First-principles data

3C-silicon carbide, Sc_C defect, Δμ_i = 0 for all elements, relative to the elemental phases; HSE06 (remark: a hybrid suits this metal reservoir poorly; not checked against measurements); formation energy with Fermi level in mid gap: 7.37 eV; most stable charge with Fermi level in mid gap: 1 e; formation energy with Fermi level at valence band top (charge +4): 4.50 eV; formation energy with Fermi level at valence band top (charge +3): 4.60 eV; formation energy with Fermi level at valence band top (charge +2): 5.26 eV; formation energy with Fermi level at valence band top (charge +1): 6.25 eV
alpha-quartz SiO2 (space group P3221), C on O's site next to interstitial Cu, charge 0, spin 1/2, about C1 symmetry, nucleus: O with 2 Si at 1.61 to 1.63 Å, 3.71 Å from the atom with the most spin; PBEsol on HSE06 geometries; isotropic ¹⁷O hyperfine coupling a: -5.40 MHz; axial ¹⁷O hyperfine coupling b (A∥ = a + 2b): -1.00 MHz; quadrupole coupling eQVzz/h of ¹⁷O: -5.33 MHz; net spin on the atom (in its Voronoi cell): 0.007 electrons
surface-bound NH layer on (010)-oriented ScSi with scandium–silicon termination (unit cell with c < a < b), 1.16 nm² surface supercell; RPBE//rev-vdW-DF2 (remark: not checked against measurements); mean formation energy per adsorbate (0.9 per nm², against NH3(g) and H2(g)): -0.01 eV; mean formation energy per adsorbate (3.4 per nm², against NH3(g) and H2(g)): -0.16 eV; mean formation energy per adsorbate (11.2 per nm², against NH3(g) and H2(g)): -0.07 eV
Si–Si backbond rupture by HF2⁻ in an aqueous medium at a Si(100) site modeled as SiH2-Si on an edge of a Si10 cage with H termination, 1 M etchant, 3 more waters treated explicitly, associative channel; PBE0-D3(BJ)/SMD//B3LYP-D4 (remark: this method missed its lab check; the change with temperature is unreliable; rough, as its top isn't a saddle; B3LYP-D4 and ωB97M-V disagree, so the saddle may be misplaced); log10 of the Eyring rate per bond in s⁻¹ (80 °C, 1 mol/L of etchant): -3.9
surface step Ir(CH2CHCHCH2)* + O* → Ir* + CH2CHCHCH2O* on an Ir(211) surface; rev-vdW-DF2 (remark: this method missed its lab check; the saddle is only one stage's, and another may be higher; a much lower path may exist; DFT didn't follow the whole path); activation barrier from the separately adsorbed reactants: 2.84 eV
aluminum nitride, Fe_Al defect, lowest formation energy configuration for each q; r2SCAN (remark: not checked against measurements); relaxation volume (charge +1, Fermi level at the valence band top): 1.2 Å³; relaxation volume (charge +1, Fermi level at the conduction band bottom): 8.0 Å³; slope of the formation energy with tensile biaxial strain in the (001) plane (charge +1, Fermi level at the valence band top): 4 meV/%; slope of the formation energy with tensile strain under uniaxial stress along [100] (charge +1, Fermi level at the valence band top): 1 meV/%
shorted MFM stack of NiAl(110)/o-ZrO2(001) (Pca21)/NiAl(110), single-domain film of 8 cation layers, sharp interfaces, NiAl (CsCl structure) strained to the film lattice, P relative to cubic fluorite; PBEsol with a finer k-mesh on r2SCAN+rVV10 geometries (remark: the same calculation in HSE06 missed its lab check; the electrode is strained by up to 7.8%; an electrode reconstructed); electron barrier (interface that the polarization points away from): 1.22 eV; electron barrier (interface that the polarization points toward): 0.86 eV; hole barrier (interface that the polarization points away from): 2.64 eV; hole barrier (interface that the polarization points toward): 3.01 eV
baddeleyite-type hafnium oxide, N_O–N_O complex, charge -1, spin 1/2, on the O site with 4 Hf at a mean 2.20 Å and the O site with 4 Hf at a mean 2.20 Å, about Ci symmetry, nucleus: N with 4 Hf at 2.11 to 2.25 Å, part of the defect and with the most spin, mean of 2 alike; PBEsol on HSE06 geometries (remark: this charge is never the stable one); isotropic ¹⁴N hyperfine coupling a: 14.1 MHz; axial ¹⁴N hyperfine coupling b (A∥ = a + 2b): 18.0 MHz; quadrupole coupling eQVzz/h of ¹⁴N: 3.32 MHz; net spin on the atom (in its Voronoi cell): 0.387 electrons
beta-gallium oxide (space group C2/m, monoclinic), K hopping between interstitial positions, path: the lowest for long-range travel along one line, charge +1; r2SCAN (remark: not checked against measurements); migration barrier: 0.37 eV
coincidence interface of Ru(0001) with two sheets of graphene, supercell with 13:16 surface unit cells, rotation angle 13.9°, in-plane strains in graphene of -1% and -1%; r2SCAN+rVV10 (remark: not checked against measurements; an idealized interface; a lower structure may exist; its electronic or magnetic state is unsure); work of cleaving inside the Ru, leaving its interfacial layer attached: 6.76 J/m²
orthorhombic Cu4Lu3Ge4 (space group Immm, orthorhombic), structure optimized with r2SCAN, axes chosen so that c > b > a; LAK; mean Fermi velocity: 6.76 ×10⁵ m/s
monoclinic β-Ga2O3 (C2/m) with 8.33% of the Ga atoms replaced by Zr (3.2×10²¹ cm⁻³), uncharged dopants in a regular array, each next to 6 oxygen atoms, r2SCAN lattice as before doping, SOC ignored; HSE06 on r2SCAN geometries (remark: this method missed its lab check); optical effective mass along a (undoped host with as many electrons in rigid bands): 0.591 m_e; optical effective mass along b (undoped host with as many electrons in rigid bands): 0.556 m_e; optical effective mass normal to a and b (undoped host with as many electrons in rigid bands): 0.546 m_e